First-principles data

Task: estimate the hybrid DFT (HSE06) result for Zr2O (P42/mnm) (remark: doubtful: it includes the strain energy of another functional's geometry).
Answer: E_form -1.85 eV per atom

Q: What does DFT (r2SCAN) give for a neutral Nb vacancy (site 2 of 3) in Ta5Nb3C2N2 (P3m1) (48-atom cell)?
A: The electronic DOS in a window of about ±0.4 eV centered on the Fermi energy is 0.385 states/eV per atom.

Task: estimate the DFT (PBEsol) result for a (100)-oriented surface of TlAuI6 (thallium gold iodide) (C2/m) (t_film = 21.6 Å).
Answer: surface energy σ 0.18 J/m2

Q: What does MS-B86bl give for a two-dimensional crystal of HfSeTe (Pm) (2L)?
A: The electron work function is 4.80 eV.

Task: estimate the DFT (PBEsol) result for a phosphorus dopant on a nitrogen site in tantalum mononitride (TaN) (I41md) (site fraction 1/18).
Answer: substitution energy 2.91 eV

Q: What does PET-OMat-S (machine-learned potential) give for V8Mo3WNi4 (I4/mmm)?
A: The volume per atom is 13.4 Å3/atom.

Q: What does DFT (PBEsol) give for CsK3Na4Se2Te2 (I4mm)?
A: The volume per atom is 32.4 Å3/atom.

Q: What does r²SCAN+D4 give for a (11-20)-oriented Cd2Zn3S2Se3 surface (R3m) (t_film = 6.0 Å)?
A: The calculated minimum vertical band gap is 2.262 eV.

Task: estimate the r²SCAN+D3(BJ) result for the neutral antimony self-interstitial in AuSnSb (gold tin antimonide) (P3m1) (pure-element reservoirs, 27-atom supercell) (remark: doubtful: it includes the strain energy of another functional's geometry).
Answer: formation energy 0.45 eV

Task: estimate the WC result for the (010) surface of La3NPBi (P21/m) (8.6 Å film) (remark: doubtful: it includes the strain energy of another functional's geometry).
Answer: surface energy σ 0.99 J/m2

Q: What does LAK give for CsInBiH (cesium indium bismuth hydride) (P3m1) (remark: doubtful: the gap is so narrow that the bands may be inverted)?
A: The harmonic average of the effective mass of holes over crystal directions is 0.064 m_e.

Q: What does DFT (r2SCAN) give for Ba4Sr2AlGaO2 (I4/mmm)?
A: The electronic DOS in a window of about ±0.4 eV centered on the Fermi energy is 0.646 states/eV per atom, the Hill-averaged shear modulus G_H is 21.53 GPa, the Hill-averaged Young's modulus is 54.07 GPa, the Poisson's ratio (Voigt–Reuss–Hill average) is 0.256, the longitudinal wave speed c_L in a polycrystal is 3.771 km s⁻¹ and the polycrystalline shear wave velocity is 2.161 km s⁻¹.

Q: What does DFT (LDA) give for MgZn3SeTe3 (Cm)?
A: The harmonic average of the effective mass of holes over crystal directions is 0.224 m_e.

Q: What does DFT (PBEsol) give for Ca2Li8AsP3 (Pm)?
A: The calculated band-gap energy is 0.92 eV.

Task: estimate the MACE-MPA-0 (machine-learned potential) result for RuNi2Ga3 (P4/mmm).
Answer: bulk modulus B 165 GPa

Q: What does DFT (r2SCAN) give for an yttrium dopant on an indium site (11-fold site) in intermetallic Pt2In3 (P-3m1) (site fraction 1/18)?
A: The a-axis length is 4.574 Å, the length of lattice vector c is 5.639 Å, the mean dopant–neighbour distance over the 11 closest atoms is 3.072 Å and the relative variation of the volume per atom is 1.240 %.

Q: What does DFT (PBEsol) give for intermetallic Ba5CaMg4 (P4/mmm)?
A: The volume per atom is 41.4 Å3/atom.

Task: estimate the MACE-MPA-0 (machine-learned potential) result for HfZrGe (hafnium zirconium germanide) (P-62m).
Answer: Hill-averaged shear modulus G_H 64.12 GPa, Hill-averaged Young's modulus 165.9 GPa, second-order elastic constant C11 214.0 GPa, second-order elastic constant C12 100.2 GPa, second-order elastic constant C13 100.2 GPa and second-order elastic constant C33 182.0 GPa

Q: What does hybrid DFT (HSE06) give for a titanium dopant on a strontium site in SrCu2O2 (strontium copper oxide) (I41/amd) (site fraction 1/6)?
A: The calculated energy separation between the highest filled and lowest empty states is 0.865 eV.

Task: estimate the hybrid DFT (HSE06) result for a (010)-oriented intermetallic Mg2Y3Au3In surface (Amm2) (t_film = 19.5 Å).
Answer: electronic DOS in a window of about ±0.2 eV centered on the Fermi energy 0.617 states/eV per atom

Task: estimate the hybrid DFT (HSE06) result for a (110)-oriented surface of In2BiTe (indium bismuth telluride) (Cmcm) (t_film = 9.1 Å).
Answer: electronic DOS in a window of about ±0.2 eV centered on the Fermi energy 0.240 states/eV per atom

Task: estimate the DFT (PBEsol) result for Ca3STe2 (P-3m1).
Answer: volume per atom 28.1 Å3/atom

Task: estimate the WC result for Cd5HgTe6 (R3).
Answer: calculated widest band gap in the vicinity of the Fermi level 0.332 eV and calculated energy separation between the highest filled and lowest empty states 0.332 eV

Q: What does DFT (PBEsol) give for Rb2KCu3AsP (R3m)?
A: The mean electronic dielectric constant ε_∞ is 7.176 and the directionally averaged long-wavelength refractive index is 2.679.

Q: What does EAM (force field) give for FeCo5Pd2 (P3m1)?
A: The second-order elastic constant C44 is 51.70 GPa, the Poisson's ratio (Voigt–Reuss–Hill average) is 0.354, the longitudinal wave speed c_L in a polycrystal is 5.078 km s⁻¹, the polycrystalline shear wave velocity is 2.412 km s⁻¹ and the θ_D from the mean sound velocity is 350.3 K.

Q: What does hybrid DFT (HSE06) give for a neutral missing potassium atom in KInH (potassium indium hydride) (R-3m) (pure-element reservoirs, 24-atom supercell) (remark: doubtful: it includes the strain energy of another functional's geometry)?
A: The formation energy is 0.92 eV.

Q: What does hybrid DFT (HSE06) give for a (110)-oriented Heusler TiPd2Al surface (t_film = 6.6 Å) (remark: doubtful)?
A: The electronic DOS in a window of about ±0.2 eV centered on the Fermi energy is 0.342 states/eV per atom.

Q: What does DFT (PBEsol) give for S substituting for Br (4-fold site) in CsPbBr3 (Cmcm) (1 in 18) (remark: doubtful)?
A: The substitution energy is 2.35 eV.

Task: estimate the N12 result for a (10-10)-oriented intermetallic La3ZnIn2 surface (P-3m1) (t_film = 9.4 Å) (remark: doubtful: it includes the strain energy of another functional's geometry).
Answer: surface energy σ 0.91 J/m2

Q: What does rigid-ion Morse (force field) give for a (110)-oriented surface of Ca2Ti3O8 (calcium titanium oxide) (C2/m) (t_film = 5.2 Å)?
A: The surface energy σ is 1.16 J/m2.

Task: estimate the hybrid DFT (HSE06) result for a (110)-oriented intermetallic Mg4Sc5Al surface (P4/mmm) (t_film = 9.9 Å).
Answer: electronic DOS in a window of about ±0.2 eV centered on the Fermi energy 0.927 states/eV per atom

Task: estimate the AM05 result for a (001)-oriented intermetallic Au5In2 surface (C2/c) (t_film = 11.3 Å).
Answer: calculated band-gap energy 0.00 eV